Calculations on MnNi₆In in P4/mmm, #123 with SevenNet-0 (machine-learned potential) yield a mean atomic volume of 12.0 A^3/atom.
Calculations on CaMgBi in I4/mmm with PBEsol yield a mean atomic volume of 27.6 A^3/atom.